[DFT (LDA)] IrCs₂Cl₄Br₂ (I4/mmm, #139): DOS near E_F (about ±0.2 eV) = 0.916 states/eV per atom, electron spin polarization in an energy window around E_F = -53.50 %, maximum local spin moment = 0.535 Bohr magnetons
[hybrid DFT (HSE06)] (010)-oriented ordered Hf₀.₂Zr₀.₄Ti₀.₄N surface (Immm, #71), d_slab = 8.9 Å: DOS near E_F (about ±0.2 eV) = 0.455 states/eV per atom
[r2SCAN+D3(BJ)] scandium palladium silicide Sc₂PdSi₂ (P4/mbm, #127), (100)-oriented surface, d_slab = 9.5 Å: DOS near E_F (about ±0.2 eV) = 0.588 states/eV per atom
[MVS] V₃Mn intermetallic (Fm-3m, #225), (110)-oriented surface, d_slab = 4.1 Å: DOS near E_F (about ±0.2 eV) = 1.236 states/eV per atom
[hybrid DFT (HSE06)] Mn₂SSe₂ (R-3m, #166): DOS near E_F (about ±0.2 eV) = 0.245 states/eV per atom, electron spin polarization in an energy window around E_F = 100 %, maximum local spin moment = 4.245 Bohr magnetons
[N12] beta-ditantalum nitride: DOS near E_F (about ±0.2 eV) = 0.342 states/eV per atom
[hybrid DFT (HSE06)] Mn₃Rh₂Pt intermetallic (P-3m1, #164), (10-10)-oriented surface, d_slab = 3.7 Å: DOS near E_F (about ±0.2 eV) = 0.369 states/eV per atom, electron spin polarization in an energy window around E_F = -44.65 %, maximum local spin moment = 4.420 Bohr magnetons
[vdW-DF2] FeCo₂Ni₂ intermetallic (R3m, #160): DOS near E_F (about ±0.2 eV) = 1.230 states/eV per atom, electron spin polarization in an energy window around E_F = -60.33 %, maximum local spin moment = 2.245 Bohr magnetons
[DFT (LDA)] InSn5 (Cmmm), (010) surface, 7.2 Å film (remark: doubtful): DOS near E_F (about ±0.2 eV) = 0.763 states/eV per atom
[DFT (r2SCAN)] rubidium potassium platinum oxide RbK₂PtO₄ (I-4m2, #119), (100)-oriented surface, d_slab = 6.3 Å: DOS near E_F (about ±0.2 eV) = 1.484 states/eV per atom
[DFT (r2SCAN)] AgCu intermetallic (Cmmm, #65), (001)-oriented surface, d_slab = 4.1 Å (remark: doubtful: the k-mesh, or the interpolation on it, may be too coarse): DOS near E_F (about ±0.2 eV) = 0.336 states/eV per atom
[hybrid DFT (HSE06)] (10-10)-oriented Hf₆Sb₂As surface (P-62m, #189), d_slab = 12.9 Å (remark: doubtful: the cells may differ in a second way, such as a distortion that only some of them made, so their differences needn't come from the stated change): DOS near E_F (about ±0.2 eV) = 0.430 states/eV per atom
[MS-B86bl] tantalum dihydride, (111)-oriented film, ca. 10 Å thick, outermost hydrogen exchanged for chlorine: DOS near E_F (about ±0.2 eV) = 0.381 states/eV per atom
[DFT (r2SCAN)] Sc2SbTe (P4/mmm), (110) surface, 5.8 Å film: DOS near E_F (about ±0.2 eV) = 0.613 states/eV per atom
[r2SCAN+SOC] NbWMo₂ intermetallic (Immm, #71), (100)-oriented surface, d_slab = 6.3 Å: DOS near E_F (about ±0.2 eV) = 0.930 states/eV per atom
[SOGGA] Au₂AgAl intermetallic (P4/mmm, #123), (110)-oriented surface, d_slab = 8.7 Å (remark: doubtful): DOS near E_F (about ±0.2 eV) = 0.334 states/eV per atom
[hybrid DFT (HSE06)] (100)-oriented VGeSb surface (P4/nmm, #129), d_slab = 5.4 Å: DOS near E_F (about ±0.2 eV) = 0.375 states/eV per atom, electron spin polarization in an energy window around E_F = -53.10 %, maximum local spin moment = 2.123 Bohr magnetons
[r2SCAN+rVV10] (11-20)-oriented Mo₂CrCN₂ surface (P-6m2, #187), d_slab = 4.2 Å: DOS near E_F (about ±0.2 eV) = 0.669 states/eV per atom
[SCAN+rVV10] Pd₂Au₂Ag₃ intermetallic (C2/m, #12), (110)-oriented surface, d_slab = 3.7 Å (remark: doubtful): DOS near E_F (about ±0.2 eV) = 0.518 states/eV per atom
[DFT (r2SCAN)] calcium palladium nickel phosphide CaPdNiP₂ (I-4m2, #119), (100)-oriented surface, d_slab = 4.0 Å: DOS near E_F (about ±0.2 eV) = 0.283 states/eV per atom
[DFT (r2SCAN)] CoPtCu₂ intermetallic (P4mm, #99), (110)-oriented surface, d_slab = 3.8 Å: DOS near E_F (about ±0.2 eV) = 0.622 states/eV per atom, maximum local spin moment = 2.145 Bohr magnetons
[DFT (LDA)] WTaS₃Se (Cm, #8): DOS near E_F (about ±0.2 eV) = 0.501 states/eV per atom
[DFT-PBEsol] RhNi4Cu4 (I4/mmm), (100) surface, 7.6 Å film: DOS near E_F (about ±0.2 eV) = 1.255 states/eV per atom, electron spin polarization in an energy window around E_F = -42.38 %, maximum local spin moment = 0.646 Bohr magnetons
[hybrid DFT (HSE06)] CaScZnGa intermetallic, (110)-oriented film, ca. 7 Å thick, outermost calcium exchanged for magnesium: DOS near E_F (about ±0.2 eV) = 0.414 states/eV per atom